| crystal | case | method | shortest Zr-N distance to the leaving ligand in the reactant [Å] | longest Zr-N bond length to the leaving ligand in the reactant [Å] | overall Wiberg-Mayer bond order between the leaving ligand and the rest of the complex | QTAIM charge of the leaving ligand in the reactant [e] | bond snapping energy (electronic, unrelaxed fragments) [kJ mol⁻¹] |
|---|---|---|---|---|---|---|---|
| gas-phase reaction ZrCl3(Me-amd) → ZrCl3 + Me-amd | Me-amd: N,N'-dimethylacetamidinato | PBE0-D3(BJ) | 2.172 | 2.193 | 1.15 | -0.52 | 528 |